{"compound": "a-InZnO (In:Zn = 2:1)", "system": "O atom (bonded to 2 In and 1 Zn; to 2 In and 2 Zn without the defect; 3.46 Å from the defect) at interstitial H (charge +1; as a hydroxyl; nearest metals Zn at 2.4 Å, In at 2.6 Å, In at 2.8 Å, In at 2.8 Å and In at 3.4 Å)", "method": "LAK on r²SCAN geometries", "remark": "such values missed their lab check; a learned potential made the glass; includes a lasting rearrangement of the glass", "¹⁷O quadrupole coupling constant (C_Q) [MHz]": 4.45}
{"compound": "amorphous In-Ga-Zn-O (In:Ga:Zn = 5:1:6)", "system": "O atom (bonded to 2 In and 1 Zn; to 3 In and 1 Zn without the defect; 2.87 Å from the defect) at an O vacancy holding two H (charge +2; as one H on metal and a hydroxyl; the missing O was bonded to 1 In and 2 Zn; nearest metals Zn at 1.9 Å, Zn at 2.0 Å, In at 2.2 Å, Zn at 2.7 Å and Zn at 3.1 Å)", "method": "LAK on r²SCAN geometries", "remark": "such values missed their lab check; a learned potential made the glass", "¹⁷O quadrupole coupling constant (C_Q) [MHz]": 2.14}
{"compound": "amorphous In-Ga-Zn-O (In:Ga:Zn = 2:3:1)", "system": "O atom (neighbours Ga at 1.85 Å (which has 4 O), In at 2.19 Å (6 O), In at 2.43 Å (5 O), In at 2.50 Å (6 O); 2.85 Å from the defect) at interstitial H (charge -1; as H on metal; nearest metals In at 1.7 Å, In at 3.0 Å, Ga at 3.1 Å, Ga at 3.3 Å and Ga at 3.6 Å)", "method": "LAK on r²SCAN geometries", "remark": "such values missed their lab check; a learned potential made the glass; usually not the lowest form at this charge", "¹⁷O quadrupole coupling constant (C_Q) [MHz]": 3.31, "asymmetry parameter η of the electric field gradient tensor": 0.70}
{"compound": "a-InGaO (In:Ga = 1:5)", "system": "O atom (bonded to 4 Ga; 2.84 Å from the defect) at an O vacancy holding one H (charge -1; as H on metal; the missing O was bonded to 1 In and 2 Ga; nearest metals Ga at 1.4 Å, Ga at 1.6 Å, In at 2.4 Å, Ga at 2.9 Å and Ga at 3.4 Å)", "method": "DFT (r2SCAN)", "remark": "such values missed their lab check; a learned potential made the glass; metals trap two of the electrons, and in HSE06 such forms are almost never as stable as charge +1", "¹⁷O quadrupole coupling constant (C_Q) [MHz]": 2.03, "asymmetry parameter η of the electric field gradient tensor": 0.71}
{"compound": "a-InGaO (In:Ga = 1:1)", "system": "O atom (bonded to 1 In and 2 Ga; 3.78 Å from the defect) at an O vacancy (charge +2; the missing O was bonded to 3 Ga; nearest metals Ga at 2.2 Å, Ga at 2.2 Å, Ga at 2.8 Å, Ga at 2.9 Å and Ga at 3.5 Å)", "method": "DFT (r2SCAN)", "remark": "such values missed their lab check; a learned potential made the glass", "¹⁷O quadrupole coupling constant (C_Q) [MHz]": 4.73, "asymmetry parameter η of the electric field gradient tensor": 0.45}
{"compound": "amorphous In-Ga-Zn oxide (In:Ga:Zn = 2:1:1)", "system": "O atom (of a hydroxyl; neighbours Ga at 1.91 Å (which has 5 O), Zn at 2.15 Å (4 O); H at 0.977 Å; 0.98 Å from the defect) at interstitial H (charge -1; as a hydroxyl; nearest metals Ga at 2.4 Å, In at 2.5 Å, Ga at 2.7 Å, Zn at 2.7 Å and In at 2.7 Å)", "method": "DFT (r2SCAN)", "remark": "such values missed their lab check; a learned potential made the glass; metals trap two of the electrons, and in HSE06 such forms are almost never as stable as charge +1; includes a lasting rearrangement of the glass", "¹⁷O quadrupole coupling constant (C_Q) [MHz]": -5.39, "asymmetry parameter η of the electric field gradient tensor": 0.70}
{"compound": "a-GaZnO (Ga:Zn = 5:1)", "system": "O atom (bonded to 2 Ga and 1 Zn; 3.94 Å from the defect) at an O vacancy (charge 0; the missing O was bonded to 3 Ga and 1 Zn; nearest metals Ga at 1.4 Å, Ga at 1.8 Å, Zn at 2.6 Å, Ga at 2.8 Å and Ga at 3.5 Å)", "method": "DFT (r2SCAN)", "remark": "such values missed their lab check; a learned potential made the glass; includes a lasting rearrangement of the glass", "¹⁷O quadrupole coupling constant (C_Q) [MHz]": -5.12, "asymmetry parameter η of the electric field gradient tensor": 0.54}
{"compound": "amorphous In-Ga-Zn-O (In:Ga:Zn = 1:4:1)", "system": "O atom (bonded to 1 In, 1 Ga and 1 Zn; 3.87 Å from the defect) at interstitial H (charge -1; as a hydroxyl; nearest metals Ga at 2.4 Å, Ga at 2.7 Å, In at 2.8 Å, In at 3.0 Å and Ga at 3.1 Å)", "method": "DFT (r2SCAN)", "remark": "such values missed their lab check; a learned potential made the glass; metals trap two of the electrons, and in HSE06 such forms are almost never as stable as charge +1", "¹⁷O quadrupole coupling constant (C_Q) [MHz]": 5.31, "asymmetry parameter η of the electric field gradient tensor": 0.25}
{"compound": "amorphous In-Ga oxide (In:Ga = 2:1)", "system": "O atom (bonded to 4 In at 2.06 to 2.22 Å), defect-free, quenched sample 4", "method": "HSE06 on r²SCAN geometries", "remark": "such values missed their lab check; a learned potential made the glass", "¹⁷O quadrupole coupling constant (C_Q) [MHz]": 2.51}
{"compound": "a-GaZnO (Ga:Zn = 1:2)", "system": "O atom (bonded to 2 Ga and 1 Zn; 2.98 Å from the defect) at an O vacancy (charge 0; the missing O was bonded to 3 Ga and 1 Zn; nearest metals Ga at 1.6 Å, Ga at 1.7 Å, Ga at 2.1 Å, Zn at 2.4 Å and Ga at 3.1 Å)", "method": "DFT (r2SCAN)", "remark": "such values missed their lab check; a learned potential made the glass", "¹⁷O quadrupole coupling constant (C_Q) [MHz]": 6.14, "asymmetry parameter η of the electric field gradient tensor": 0.31}
{"compound": "amorphous In-Ga-Zn oxide (In:Ga:Zn = 1:3:6)", "system": "O atom (bonded to 2 Ga and 1 Zn; 3.90 Å from the defect) at interstitial H (charge -1; as a hydroxyl; nearest metals Zn at 2.4 Å, Ga at 2.4 Å, Ga at 2.6 Å, Ga at 2.8 Å and Zn at 3.1 Å)", "method": "DFT (r2SCAN)", "remark": "such values missed their lab check; a learned potential made the glass; metals trap two of the electrons, and in HSE06 such forms are almost never as stable as charge +1", "¹⁷O quadrupole coupling constant (C_Q) [MHz]": 5.30, "asymmetry parameter η of the electric field gradient tensor": 0.82}
{"compound": "a-GaZnO (Ga:Zn = 1:1)", "system": "O atom (bonded to 3 Ga; 3.65 Å from the defect) at an O vacancy (charge +2; the missing O was bonded to 2 Ga and 1 Zn; nearest metals Ga at 2.0 Å, Ga at 2.4 Å, Zn at 2.7 Å, Ga at 3.5 Å and Ga at 3.7 Å)", "method": "LAK on r²SCAN geometries", "remark": "such values missed their lab check; a learned potential made the glass", "¹⁷O quadrupole coupling constant (C_Q) [MHz]": -2.32}
{"compound": "amorphous In-Ga-Zn-O (In:Ga:Zn = 4:1:1)", "system": "O atom (bonded to 3 In; to 4 In without the defect; 3.02 Å from the defect) at an O vacancy holding one H (charge -1; as H on metal; the missing O was bonded to 3 In; nearest metals In at 2.0 Å, In at 2.1 Å, In at 2.3 Å, In at 3.1 Å and In at 3.3 Å)", "method": "LAK on r²SCAN geometries", "remark": "such values missed their lab check; a learned potential made the glass; metals trap two of the electrons, and in HSE06 such forms are almost never as stable as charge +1; includes a lasting rearrangement of the glass", "¹⁷O quadrupole coupling constant (C_Q) [MHz]": 4.38}
{"compound": "amorphous In-Ga-Zn-O (In:Ga:Zn = 2:1:2)", "system": "O atom (bonded to 1 In, 1 Ga and 1 Zn; 2.73 Å from the defect) at an O vacancy (charge 0; the missing O was bonded to 1 In, 1 Ga and 1 Zn; nearest metals Ga at 1.7 Å, Zn at 1.8 Å, Zn at 2.6 Å, In at 2.9 Å and Ga at 3.7 Å)", "method": "HSE06 on r²SCAN geometries", "remark": "such values missed their lab check; a learned potential made the glass", "¹⁷O quadrupole coupling constant (C_Q) [MHz]": 5.70}
{"compound": "amorphous In-Zn oxide (In:Zn = 5:1)", "system": "O atom (bonded to 4 In at 2.09 to 2.51 Å), defect-free, quenched sample 6", "method": "DFT (r2SCAN)", "remark": "such values missed their lab check; a learned potential made the glass", "¹⁷O quadrupole coupling constant (C_Q) [MHz]": -3.16, "asymmetry parameter η of the electric field gradient tensor": 0.33}
{"compound": "amorphous In-Ga-Zn-O (In:Ga:Zn = 10:1:1)", "system": "O atom (bonded to 3 In and 1 Ga; to 2 In and 1 Ga without the defect; 3.03 Å from the defect) at an O vacancy (charge +2; the missing O was bonded to 2 In and 1 Ga; nearest metals Ga at 1.3 Å, In at 2.4 Å, In at 2.5 Å, Zn at 2.9 Å and In at 3.3 Å)", "method": "HSE06 on r²SCAN geometries", "remark": "such values missed their lab check; a learned potential made the glass; includes a lasting rearrangement of the glass", "¹⁷O quadrupole coupling constant (C_Q) [MHz]": 3.01}
{"compound": "amorphous In-Ga oxide (In:Ga = 3:1)", "system": "O atom (bonded to 3 In and 1 Ga at 1.88 to 2.30 Å), defect-free, quenched sample 8", "method": "HSE06 on r²SCAN geometries", "remark": "such values missed their lab check; a learned potential made the glass", "¹⁷O quadrupole coupling constant (C_Q) [MHz]": -2.45}
{"compound": "a-InZnO (In:Zn = 1:1)", "system": "O atom (of a hydroxyl; neighbours Zn at 1.98 Å (which has 4 O), In at 2.15 Å (5 O), Zn at 2.20 Å (4 O); H at 1.004 Å; 1.0 Å from the defect) at interstitial H (charge +1; as a hydroxyl; nearest metals Zn at 2.5 Å, Zn at 2.5 Å, In at 2.6 Å, Zn at 2.9 Å and Zn at 2.9 Å)", "method": "DFT (r2SCAN)", "remark": "such values missed their lab check; a learned potential made the glass", "¹⁷O quadrupole coupling constant (C_Q) [MHz]": -4.15, "asymmetry parameter η of the electric field gradient tensor": 0.49}
{"compound": "a-GaZnO (Ga:Zn = 1:5)", "system": "O atom (bonded to 2 Ga and 1 Zn; 3.03 Å from the defect) at an O vacancy holding two H (charge +2; as one H on metal and a hydroxyl; the missing O was bonded to 1 Ga and 3 Zn; nearest metals Ga at 1.8 Å, Zn at 1.9 Å, Zn at 2.5 Å, Ga at 3.2 Å and Zn at 3.2 Å)", "method": "LAK on r²SCAN geometries", "remark": "such values missed their lab check; a learned potential made the glass", "¹⁷O quadrupole coupling constant (C_Q) [MHz]": 4.17}
{"compound": "a-GaZnO (Ga:Zn = 2:1)", "system": "O atom (bonded to 3 Ga; 3.49 Å from the defect) at interstitial H (charge +1; as a hydroxyl; nearest metals Zn at 2.4 Å, Ga at 2.4 Å, Ga at 2.5 Å, Zn at 2.6 Å and Ga at 2.7 Å)", "method": "LAK on r²SCAN geometries", "remark": "such values missed their lab check; a learned potential made the glass", "¹⁷O quadrupole coupling constant (C_Q) [MHz]": 3.24}
{"compound": "In2O3 in the amorphous state", "system": "O atom (of a hydroxyl; neighbours In at 2.15 Å (which has 6 O), In at 2.25 Å (6 O), In at 2.27 Å (6 O); H at 0.992 Å; 0.99 Å from the defect) at interstitial H (charge +1; as a hydroxyl; nearest metals In at 2.6 Å, In at 2.6 Å, In at 2.6 Å, In at 2.7 Å and In at 2.8 Å)", "method": "LAK on r²SCAN geometries", "remark": "such values missed their lab check; a learned potential made the glass", "¹⁷O quadrupole coupling constant (C_Q) [MHz]": -5.18, "asymmetry parameter η of the electric field gradient tensor": 0.72}
{"compound": "a-InGaO (In:Ga = 1:2)", "system": "O atom (bonded to 1 In and 2 Ga at 1.90 to 2.09 Å), defect-free quenched configuration #8", "method": "HSE06 on r²SCAN geometries", "remark": "such values missed their lab check; a learned potential made the glass", "¹⁷O quadrupole coupling constant (C_Q) [MHz]": 5.10}
{"compound": "amorphous In-Ga-Zn oxide (In:Ga:Zn = 3:2:1)", "system": "O atom (bonded to 2 In and 2 Ga at 1.88 to 2.29 Å), defect-free, quenched sample 7", "method": "HSE06 on r²SCAN geometries", "remark": "such values missed their lab check; a learned potential made the glass", "¹⁷O quadrupole coupling constant (C_Q) [MHz]": 3.38}
{"compound": "amorphous In-Ga-Zn-O (In:Ga:Zn = 1:3:2)", "system": "O atom (bonded to 2 In and 1 Ga at 1.87 to 2.20 Å), defect-free quenched configuration #8", "method": "HSE06 on r²SCAN geometries", "remark": "such values missed their lab check; a learned potential made the glass", "¹⁷O quadrupole coupling constant (C_Q) [MHz]": 4.18}